Computed values

the reaction N2H4* → 2 NH2* on Rh(211) precovered with 5.6 Cl per nm², 1.07 nm² cell
functional: optB88-vdW//rev-vdW-DF2
remark: not checked against measurements
energy of reaction with all species adsorbed separately: -0.79 eV